First-principles data

Formula & Case & Functional & Remark & Quadrupole coupling C_Q of ⁶⁷Zn [MHz] & Field-gradient asymmetry η \\
\hline
a-InGaZnO4 (low density, 5.24 g/cc) & Zn atom (neighbours O at 1.84, 1.86 and 1.87 Å; nearest metal Ga at 3.04 Å; 2.29 Å from the defect) at an O vacancy (charge +2; the missing O was bonded to 1 In and 3 Zn; nearest metals In at 2.2 Å, Zn at 2.3 Å, Zn at 2.4 Å, Zn at 2.5 Å and Ga at 3.6 Å) & HSE06 on r2SCAN geometries & such values missed their lab check; a learned potential made the glass; includes a lasting rearrangement of the glass & 58.3 & 0.12 \\